SrI4 in #2, neutral I self-interstitial (I_i), 30-atom cell by sX-LDA → computed largest spacing between adjacent energy levels near the Fermi level 0.936 eV, computed highest occupied to lowest unoccupied eigenvalue gap 0.936 eV, total magnetization of the cell 1 Bohr magnetons, highest spin moment of any atom 0.410 Bohr magnetons